Simulation summary

## vacuum-separated Hf₀.₅Zr₀.₅O₂ (101) slab containing 3 cation planes and constructed from the non-centrosymmetric orthorhombic structure (space group Pca2_1), polar c axis, alternating Hf/Zr layers, bare surfaces named for the polarization before relaxation
r2SCAN on r2SCAN+rVV10 geometries results
remark: not checked against measurements
relative energy of the parent bulk polymorph, referenced to bulk monoclinic P21/c: 54.6 meV per cation

## slab model of the tetragonal HfO₂ (110) surface (P42/nmc, free-standing, 6 cation layers), orientation given for a 3.6 × 3.6 × 5.2 Å bulk cell, each surface carrying 2 adsorbed H₂O per 26 Å²
HSE06 on r2SCAN+rVV10 geometries results
remark: not checked against measurements
relative energy of the parent bulk polymorph, referenced to bulk monoclinic P21/c: 154.7 meV per cation

## vacuum-separated ZrO₂ (010) slab containing 2 cation planes and constructed from the non-centrosymmetric orthorhombic structure (space group Pca2_1), polar axis along c, clean surfaces
one-shot HSE06 on r2SCAN+rVV10 orbitals and geometries results
remark: not checked against measurements
relative energy of the parent bulk polymorph, referenced to bulk monoclinic P21/c: 62.4 meV per cation